DFT results

RbEuS2 (#166) by GGA-PBEsol => energy to lift an f electron into the empty bands, in the Hubbard-I limit 7.8 eV
SmS (#225) by GGA-PBEsol => energy to lift an f electron into the empty bands, in the Hubbard-I limit 6.1 eV
CsEu2F7 (Cmmm) by GGA-PBEsol => energy to lift an f electron into the empty bands, in the Hubbard-I limit 9.1 eV